Calculated properties

compound & case & method & remark & shortest Si–N bond [Å] & largest bond length d(Si–N) [Å] & length of the Si-C bond to the adsorbed species [Å] \\
\hline
bare β-Si3N4(10-10) & surface Si atom (bonded to 3 N, and to C of the adsorbate; 0.4 Å above the adsorbate-free surface's top heavy atom) beside intact adsorbed acetic acid, coverage 0.76 per nm² & r2SCAN+rVV10 & at best metastable, as a reacted form is lower; a bond of the surface opens & 1.71 & 1.75 & 1.94 \\